{"compound": "LaZrNi2Ge2", "space_group": "P-3m1", "system": "neutral Ni-on-La antisite, 24-atom cell, from the pure elements", "method": "optPBE-vdW", "remark": "doubtful: it includes the strain energy of another functional's geometry", "formation energy [eV]": 3.6}
{"compound": "ordered Hf0.5Zr0.5VS4", "space_group": "C2/m", "system": "sheet, number of layers: 2", "method": "r²SCAN", "largest spin moment on one atom [μB]": 1.128}
{"compound": "Zn3S2Te(010) surface", "space_group": "Imm2", "system": "11.9 Å thin film", "method": "r²SCAN", "electron affinity [eV]": 3.5}
{"compound": "Ni4MnGe(100) surface", "space_group": "C2/m", "system": "11.2 Å thin film", "method": "r²SCAN", "mean distance to the nearest neighbour [Å]": 2.462, "distance between the film's outermost nuclei [Å]": 9.996, "shortest distance between two atoms [Å]": 2.431}
{"compound": "Al4CN2O", "space_group": "I-42m", "system": "neutral C antisite on the N site, 40-atom supercell", "method": "DD-RSH-CAM", "remark": "doubtful", "calculated widest gap near the Fermi level [eV]": 1.962}
{"compound": "Fe2MnSi", "space_group": "Fm-3m", "system": "Pt substituting for Si, 1/8 substitution", "method": "r²SCAN", "density of states within about 0.4 eV of the Fermi level [states/eV per atom]": 0.933, "spin polarisation near the Fermi level [%]": -25.42, "net spin moment of the cell [μB]": 51.38, "largest spin moment on one atom [μB]": 2.634}
{"compound": "Ga3RhCa", "space_group": "I4mm", "system": "Li substituting for Ga (8-fold site), 1/15 substitution", "method": "PBEsol", "substitution energy [eV]": 0.6}
{"compound": "Pb3Mg2S4Se(11-20) surface", "space_group": "R-3m", "system": "8.0 Å thin film", "method": "vdW-DF-cx", "remark": "doubtful: the cells may differ in a second way, such as a distortion that only some of them made, so their differences needn't come from the stated change", "ionization potential [eV]": 5.0}
{"compound": "AlPd2(001) surface", "space_group": "Pnma", "system": "3.9 Å thin film", "method": "mTASK", "remark": "doubtful", "density of states within about 0.2 eV of the Fermi level [states/eV per atom]": 0.389}
{"compound": "Cu4MgCa2", "space_group": "I4/mcm", "method": "r²SCAN", "formation energy [eV per atom]": 0.0}
{"compound": "Zn2Ge3O8(100) surface", "space_group": "C2/m", "system": "9.6 Å thin film", "method": "HISS", "electron affinity [eV]": 2.5}
{"compound": "GaAuPt6", "space_group": "P4/mmm", "system": "Li substituting for Au, 1/4 substitution", "method": "r2SCAN+SOC", "density of states within about 0.4 eV of the Fermi level [states/eV per atom]": 0.793}